OsIn3 (P4_2/mnm, No. 136) by r2SCAN → absorption edge at α = 10 μm⁻¹ 1.171 eV, 589 nm reflectivity 44.78 %, n(589 nm) 4.624, k (589 nm) 1.367, n(193 nm) 1.020, k (193 nm) 2.577
Ag2B2SSe3 (P1, No. 1) by TPSS → absorption edge at α = 10 μm⁻¹ 2.666 eV, 589 nm reflectivity 29.88 %, n(589 nm) 3.411, k (589 nm) 0.030, n(193 nm) 2.159, k (193 nm) 1.926
In2AlPAs2 (Pm, No. 6) by r2SCAN+rVV10 → absorption edge at α = 10 μm⁻¹ 2.304 eV, 589 nm reflectivity 33.07 %, n(589 nm) 3.672, k (589 nm) 0.343, n(193 nm) 1.403, k (193 nm) 2.610
Bi4SnSiO10 (Cm, No. 8) by HSE06 → absorption edge at α = 10 μm⁻¹ 4.491 eV, 589 nm reflectivity 13.69 %, n(589 nm) 2.175, k (589 nm) 0.000, n(193 nm) 2.283, k (193 nm) 1.146
FeAl3 (P42/mnm) by B1WC → absorption edge at α = 10 μm⁻¹ 1.856 eV, 589 nm reflectivity 46.90 %, n(589 nm) 4.912, k (589 nm) 1.433, n(193 nm) 1.453, k (193 nm) 3.181
SiSTe (P2_1/c, No. 14) by LAK → absorption edge at α = 10 μm⁻¹ 2.816 eV, 589 nm reflectivity 21.68 %, n(589 nm) 2.743, k (589 nm) 0.000, n(193 nm) 2.231, k (193 nm) 1.665
RbAlSe2 (C2/c, No. 15) by HSE12s → absorption edge at α = 10 μm⁻¹ 4.689 eV, 589 nm reflectivity 12.04 %, n(589 nm) 2.063, k (589 nm) 0.000, n(193 nm) 2.728, k (193 nm) 1.317
La2BiSbO8 (C2) by r2SCAN → absorption edge at α = 10 μm⁻¹ 2.918 eV, 589 nm reflectivity 16.84 %, n(589 nm) 2.388, k (589 nm) 0.084, n(193 nm) 2.346, k (193 nm) 0.758
RhPS (P2_13, No. 198) by PBE0 → absorption edge at α = 10 μm⁻¹ 3.273 eV, 589 nm reflectivity 34.54 %, n(589 nm) 3.851, k (589 nm) 0.000, n(193 nm) 2.214, k (193 nm) 2.491
Cd4SiGeSe8 (Amm2, No. 38) by HSE06 → absorption edge at α = 10 μm⁻¹ 3.245 eV, 589 nm reflectivity 19.77 %, n(589 nm) 2.601, k (589 nm) 0.000, n(193 nm) 1.966, k (193 nm) 1.645
InAl4Sb5 (Imm2, No. 44) by evGW0@r2SCAN → absorption edge at α = 10 μm⁻¹ 2.452 eV, 589 nm reflectivity 35.75 %, n(589 nm) 3.969, k (589 nm) 0.134, n(193 nm) 0.911, k (193 nm) 2.407
Mg2AgGaS4 (I-42m, No. 121) by TASK → absorption edge at α = 10 μm⁻¹ 4.357 eV, 589 nm reflectivity 12.53 %, n(589 nm) 2.095, k (589 nm) 0.000, n(193 nm) 2.503, k (193 nm) 0.696
Cu2InAlS4 (Fmm2, No. 42) by r2SCAN → absorption edge at α = 10 μm⁻¹ 2.750 eV, 589 nm reflectivity 23.50 %, n(589 nm) 2.849, k (589 nm) 0.286, n(193 nm) 2.185, k (193 nm) 1.458
BeAg2SiSe4 (I-4, No. 82) by r2SCAN → absorption edge at α = 10 μm⁻¹ 2.828 eV, 589 nm reflectivity 24.89 %, n(589 nm) 2.990, k (589 nm) 0.072, n(193 nm) 2.262, k (193 nm) 1.657
ZrW2O8 (C2/m) by GW (G0W0@r2SCAN) → absorption edge at α = 10 μm⁻¹ 5.287 eV, 589 nm reflectivity 10.86 %, n(589 nm) 1.983, k (589 nm) 0.000, n(193 nm) 2.643, k (193 nm) 0.983
SnC2N4 (Pn-3m) by PBEsol → absorption edge at α = 10 μm⁻¹ 4.731 eV, 589 nm reflectivity 5.850 %, n(589 nm) 1.638, k (589 nm) 0.000, n(193 nm) 1.162, k (193 nm) 0.954
Sb2SSe2 (C2/m, No. 12) by r2SCAN+D4 → absorption edge at α = 10 μm⁻¹ 1.261 eV, 589 nm reflectivity 54.68 %, n(589 nm) 5.216, k (589 nm) 2.720, n(193 nm) 0.990, k (193 nm) 1.603
Sn4Hg2Se2STe3 (Pm, No. 6) by HSE06 → absorption edge at α = 10 μm⁻¹ 1.506 eV, 589 nm reflectivity 49.63 %, n(589 nm) 4.392, k (589 nm) 2.409, n(193 nm) 1.272, k (193 nm) 1.697
SnSi (P2_1, No. 4) by BEEF-vdW → absorption edge at α = 10 μm⁻¹ 1.114 eV, 589 nm reflectivity 62.22 %, n(589 nm) 5.642, k (589 nm) 3.952, n(193 nm) 0.634, k (193 nm) 2.338
Cu4InGaAl2S8 (Amm2, No. 38) by r2SCAN → absorption edge at α = 10 μm⁻¹ 2.793 eV, 589 nm reflectivity 23.59 %, n(589 nm) 2.870, k (589 nm) 0.217, n(193 nm) 2.331, k (193 nm) 1.541
FeIn3 (P42/mnm) by rSCAN → absorption edge at α = 10 μm⁻¹ 0.731 eV, 589 nm reflectivity 51.60 %, n(589 nm) 5.313, k (589 nm) 2.015, n(193 nm) 0.610, k (193 nm) 2.356
Zn2AlInN2O2 (Pc, No. 7) by N12-SX → absorption edge at α = 10 μm⁻¹ 3.557 eV, 589 nm reflectivity 13.65 %, n(589 nm) 2.172, k (589 nm) 0.000, n(193 nm) 2.347, k (193 nm) 0.543
RhAsS (P2_13, No. 198) by HLE17 → absorption edge at α = 10 μm⁻¹ 1.607 eV, 589 nm reflectivity 53.79 %, n(589 nm) 4.820, k (589 nm) 2.802, n(193 nm) 1.185, k (193 nm) 2.125
ScGa3N4 (P-43m, No. 215) by HSE06 → absorption edge at α = 10 μm⁻¹ 4.525 eV, 589 nm reflectivity 15.56 %, n(589 nm) 2.303, k (589 nm) 0.000, n(193 nm) 3.281, k (193 nm) 1.056
FrLi3S2 (P-3m1, No. 164) by PBE0 → absorption edge at α = 10 μm⁻¹ 4.963 eV, 589 nm reflectivity 6.909 %, n(589 nm) 1.713, k (589 nm) 0.000, n(193 nm) 1.858, k (193 nm) 1.328
Sr2Sc2Ag2Te3Se3 (Amm2, No. 38) by HSE06 → absorption edge at α = 10 μm⁻¹ 2.506 eV, 589 nm reflectivity 28.07 %, n(589 nm) 3.251, k (589 nm) 0.086, n(193 nm) 1.981, k (193 nm) 1.854
AlGaO3 (P6_1, No. 169) by HSEsol → absorption edge at α = 10 μm⁻¹ 6.312 eV, 589 nm reflectivity 5.767 %, n(589 nm) 1.632, k (589 nm) 0.000, n(193 nm) 1.905, k (193 nm) 0.179
GaAlInN3 (Cc, No. 9) by GW (G0W0@HSE06) → absorption edge at α = 10 μm⁻¹ 3.939 eV, 589 nm reflectivity 15.26 %, n(589 nm) 2.282, k (589 nm) 0.000, n(193 nm) 2.726, k (193 nm) 0.642
MgAs3P (Pc, No. 7) by r2SCANh → absorption edge at α = 10 μm⁻¹ 2.232 eV, 589 nm reflectivity 34.16 %, n(589 nm) 3.782, k (589 nm) 0.330, n(193 nm) 1.917, k (193 nm) 2.745
BaSrIn4O8 (Pm, No. 6) by TASK → absorption edge at α = 10 μm⁻¹ 4.830 eV, 589 nm reflectivity 8.498 %, n(589 nm) 1.823, k (589 nm) 0.000, n(193 nm) 2.083, k (193 nm) 0.372
CdSnO3 (R-3c, No. 167) by DD-r2SCANH → absorption edge at α = 10 μm⁻¹ 4.381 eV, 589 nm reflectivity 10.64 %, n(589 nm) 1.968, k (589 nm) 0.000, n(193 nm) 2.129, k (193 nm) 0.391
Cu4Al2InBS8 (C2) by PBEsol → absorption edge at α = 10 μm⁻¹ 2.383 eV, 589 nm reflectivity 28.60 %, n(589 nm) 3.283, k (589 nm) 0.220, n(193 nm) 2.507, k (193 nm) 1.966